Simulation summary

OFR2 run on indium monoantimonide (space group No. 63) finished: mean density of states in a window of roughly ±0.4 eV centred on EF = 0.391 states/eV per atom, energy per atom referenced to the C2/m structure = -165.3 meV/atom